Simulation summary

r2SCAN+rVV10 gives beta-GaSe in P6₃/mmc (at 300 K) a third-order force as a percentage of the second-order force for classical thermal displacements of 17, a percent 4-phonon contribution to τ⁻¹ of heat-carrying phonons of 11 and a percentage contribution of tunneling to thermal conductivity of 0.00.
r2SCAN+U predicts that hollandite-type MnO₂ (at 300 K) has a third-order force as a percentage of the second-order force for classical thermal displacements of 13, a percent 4-phonon contribution to τ⁻¹ of heat-carrying phonons of 2 and a percentage contribution of tunneling to thermal conductivity of 0.00.
r2SCAN+rVV10 predicts that MgV2O2F8 in C2/m (at 300 K) has a third-order force as a percentage of the second-order force for classical thermal displacements of 17, a percent 4-phonon contribution to τ⁻¹ of heat-carrying phonons of 26 and a percentage contribution of tunneling to thermal conductivity of 18.
DFT-r2SCAN gives ZnBeS₂ in Cm (at 300 K) a third-order force as a percentage of the second-order force for classical thermal displacements of 18, a percent 4-phonon contribution to τ⁻¹ of heat-carrying phonons of 6 and a percentage contribution of tunneling to thermal conductivity of 0.00.
DFT-r2SCAN gives LiCdBO3 in P-6 (at 300 K) a third-order force as a percentage of the second-order force for classical thermal displacements of 16, a percent 4-phonon contribution to τ⁻¹ of heat-carrying phonons of 17 and a percentage contribution of tunneling to thermal conductivity of 5.
DFT-r2SCAN gives PrBi₂O₄I in P4/mmm (at 600 K) a third-order force as a percentage of the second-order force for classical thermal displacements of 23, a percent 4-phonon contribution to τ⁻¹ of heat-carrying phonons of 23 and a percentage contribution of tunneling to thermal conductivity of 13.
r2SCAN+U gives SrMoSbO₆ in P3̄1c (at 600 K) a third-order force as a percentage of the second-order force for classical thermal displacements of 21, a percent 4-phonon contribution to τ⁻¹ of heat-carrying phonons of 9 and a percentage contribution of tunneling to thermal conductivity of 29.
r2SCAN+rVV10 gives SrMg2Sb2 in P-3m1 (at 300 K) a third-order force as a percentage of the second-order force for classical thermal displacements of 20, a percent 4-phonon contribution to τ⁻¹ of heat-carrying phonons of 11 and a percentage contribution of tunneling to thermal conductivity of 1.
r2SCAN+U predicts that SrMn₆O₁₁ in Cmc2₁ (at 600 K) has a third-order force as a percentage of the second-order force for classical thermal displacements of 20, a percent 4-phonon contribution to τ⁻¹ of heat-carrying phonons of 11 and a percentage contribution of tunneling to thermal conductivity of 38.
r2SCAN+rVV10 predicts that AgInSiSe₄ in I4̄ (at 300 K) has a third-order force as a percentage of the second-order force for classical thermal displacements of 19, a percent 4-phonon contribution to τ⁻¹ of heat-carrying phonons of 21 and a percentage contribution of tunneling to thermal conductivity of 5.
r2SCAN+U predicts that Cs₃Fe₂F₉ in P6₃/mmc (at 300 K) has a third-order force as a percentage of the second-order force for classical thermal displacements of 26, a percent 4-phonon contribution to τ⁻¹ of heat-carrying phonons of 18 and a percentage contribution of tunneling to thermal conductivity of 23.
DFT-r2SCAN gives SrSe2O5 in P-1 (at 300 K) a third-order force as a percentage of the second-order force for classical thermal displacements of 16, a percent 4-phonon contribution to τ⁻¹ of heat-carrying phonons of 11 and a percentage contribution of tunneling to thermal conductivity of 21.
DFT-r2SCAN predicts that BeGaAlSe₄ in I4̄ (at 600 K) has a third-order force as a percentage of the second-order force for classical thermal displacements of 22, a percent 4-phonon contribution to τ⁻¹ of heat-carrying phonons of 10 and a percentage contribution of tunneling to thermal conductivity of 1.
DFT-r2SCAN predicts that CaZnOSe in P6₃mc (at 300 K) has a third-order force as a percentage of the second-order force for classical thermal displacements of 22, a percent 4-phonon contribution to τ⁻¹ of heat-carrying phonons of 12 and a percentage contribution of tunneling to thermal conductivity of 2.
r2SCAN+rVV10 gives La₂ZnS₄ in Pnma (at 300 K) a third-order force as a percentage of the second-order force for classical thermal displacements of 21, a percent 4-phonon contribution to τ⁻¹ of heat-carrying phonons of 10 and a percentage contribution of tunneling to thermal conductivity of 9.
DFT-r2SCAN predicts that La₃UO₆Cl₃ in P6₃/m (at 600 K) has a third-order force as a percentage of the second-order force for classical thermal displacements of 19, a percent 4-phonon contribution to τ⁻¹ of heat-carrying phonons of 13 and a percentage contribution of tunneling to thermal conductivity of 41.
DFT-r2SCAN gives Sc3InS6 in R3 (at 300 K) a third-order force as a percentage of the second-order force for classical thermal displacements of 19, a percent 4-phonon contribution to τ⁻¹ of heat-carrying phonons of 6 and a percentage contribution of tunneling to thermal conductivity of 10.
DFT-r2SCAN predicts that Co₂Al₅ in P6₃/mmc (at 300 K) has a third-order force as a percentage of the second-order force for classical thermal displacements of 14, a percent 4-phonon contribution to τ⁻¹ of heat-carrying phonons of 4 and a percentage contribution of tunneling to thermal conductivity of 6.
DFT-r2SCAN predicts that Cu₂ZnSiTeS₃ in Cm (at 600 K) has a third-order force as a percentage of the second-order force for classical thermal displacements of 29, a percent 4-phonon contribution to τ⁻¹ of heat-carrying phonons of 21 and a percentage contribution of tunneling to thermal conductivity of 6.
DFT-r2SCAN predicts that chalcopyrite ZnSnN₂ (at 600 K) has a third-order force as a percentage of the second-order force for classical thermal displacements of 23, a percent 4-phonon contribution to τ⁻¹ of heat-carrying phonons of 13 and a percentage contribution of tunneling to thermal conductivity of 2.
DFT-r2SCAN predicts that InAl₂P₃ in Cc (at 300 K) has a third-order force as a percentage of the second-order force for classical thermal displacements of 16, a percent 4-phonon contribution to τ⁻¹ of heat-carrying phonons of 6 and a percentage contribution of tunneling to thermal conductivity of 0.00.
r2SCAN+rVV10 gives BaZnOTe in P6₃mc (at 300 K) a third-order force as a percentage of the second-order force for classical thermal displacements of 24, a percent 4-phonon contribution to τ⁻¹ of heat-carrying phonons of 9 and a percentage contribution of tunneling to thermal conductivity of 2.
DFT-r2SCAN predicts that L12 Ni₃Sn (at 300 K) has a third-order force as a percentage of the second-order force for classical thermal displacements of 16, a percent 4-phonon contribution to τ⁻¹ of heat-carrying phonons of 11 and a percentage contribution of tunneling to thermal conductivity of 2.
DFT-r2SCAN gives elpasolite Rb₂NaGaF₆ (at 300 K) a third-order force as a percentage of the second-order force for classical thermal displacements of 23, a percent 4-phonon contribution to τ⁻¹ of heat-carrying phonons of 17 and a percentage contribution of tunneling to thermal conductivity of 8.